Calculated properties

## BaLa₂CuO₅ in #108
r2SCAN+U results
site-resolved magnetic moment (Cu): 0.63 Bohr magnetons

## V₆PtAu in #200
r²SCAN results
V 3d orbital occupancy per atom: 4.0
vanadium 3d band centre (filled states only, Fermi level at zero): -1.67 eV
Pt 5d orbital occupancy per atom: 8.8
platinum 5d band centre (filled states only, Fermi level at zero): -4.69 eV
Au 5d orbital occupancy per atom: 9.4
gold 5d band centre (filled states only, Fermi level at zero): -6.11 eV